Formula & Space group & Method & Remark & Energy of mixing from Ru2CoNi and Fe2CoNi in the Pmmm structure [meV/atom] \\
\hline
FeRuCoNi & Fmmm & RPA@PBEsol & doubtful: it includes the strain energy of another functional's geometry & 12.86 \\